1. Na4AgTl3 (space group P-4m2): PET-OMAD-S (machine-learned potential) B0 25 GPa
2. antifluorite Mg2Sn: optB86b-vdW min. optical phonon freq. at Γ (imag. as negative) 188.6 cm^-1
3. tetragonal NbAs2 (space group I4/mmm, tetragonal), fixed NbSi2 cell: PBE density of electronic states g(E) within roughly 0.2 eV on either side of the Fermi level 0.406 states/eV per atom, mean Fermi speed 8.549 10⁵ m/s
4. MgZn3S2Se2 (space group P3m1), at 4 GPa: HSE06@PBE calculated band gap 3.10 eV